Simulation summary

GdCrO3 (space group Pnma) by r2SCAN meta-GGA → energy of formation -3.15 eV per atom
La2MgNi9 (space group R3m) by r2SCAN meta-GGA → energy of formation -0.23 eV per atom
CsNa$_2$Be$_6$(BO$_3$)$_5$ (space group C2) by r2SCAN meta-GGA → energy of formation -2.71 eV per atom
Ti4SiN2 (space group Cmcm) by DFT (PBEsol) → energy of formation -1.45 eV per atom
monoclinic CsTa(PO4)2 (space group No. 12) by r2SCAN meta-GGA → energy of formation -2.69 eV per atom
ordered SnTe$_{0.5}$S$_{0.5}$ (space group P2$_1$/m) by r2SCAN+rVV10 → energy of formation -0.37 eV per atom
CaRh$_2$B$_2$ (space group Fddd) by r2SCAN meta-GGA → energy of formation -0.70 eV per atom
Rb$_2$ZnSnTe$_4$ (space group I$\bar{4}$2m) by r2SCAN+rVV10 → energy of formation -0.78 eV per atom
BaCdSbF (space group P4/nmm) by HSEsol → energy of formation -1.96 eV per atom
rocksalt MgS by r2SCAN meta-GGA → energy of formation -1.68 eV per atom [observed: formation enthalpy -346 kJ/mol (298.15 K)]
quadruple perovskite NdCu3Fe4O12 by r2SCAN meta-GGA → energy of formation -1.58 eV per atom
Sr$_2$RhGe (space group R3m) by optB86b-vdW → energy of formation -0.53 eV per atom
BaSrV4N8 (space group P-31m) by r2SCAN meta-GGA → energy of formation -1.19 eV per atom
BeSiSb2 (space group I-42d) by r2SCAN meta-GGA → energy of formation 0.03 eV per atom
CeMo$_2$Si$_2$C (space group P4/mmm) by r2SCAN meta-GGA → energy of formation -0.54 eV per atom
ScAg$_5$ (space group P$\bar{6}$2m) by r2SCAN meta-GGA → energy of formation -0.10 eV per atom
ordered W$_{0.5}$Mo$_{0.5}$ (space group Cmmm) by r2SCAN meta-GGA → energy of formation 0.00 eV per atom
Zr$_4$N$_5$ (space group I4/m) by r2SCAN meta-GGA → energy of formation -1.79 eV per atom
Zr2AlN (space group P63/mmc) by DFT (PBEsol) → energy of formation -1.20 eV per atom
ordered Mg$_{0.75}$Zn$_{0.25}$S (space group Pmn2$_1$) by r2SCAN meta-GGA → energy of formation -1.48 eV per atom
RuSb$_4$ (space group C2/m) by r2SCAN meta-GGA → energy of formation -0.12 eV per atom
BeCdGe$_2$As$_4$ (space group I$\bar{4}$) by r2SCAN+rVV10 → energy of formation -0.15 eV per atom
Cr$_3$B$_4$ (space group Immm) by DFT (PBEsol) → energy of formation -0.51 eV per atom [observed: formation enthalpy -281.2 kJ/mol (orthorhombic, 298 K)]
ordered SrSe$_{0.75}$S$_{0.25}$ (space group R$\bar{3}$m) by r2SCAN+rVV10 → energy of formation -2.41 eV per atom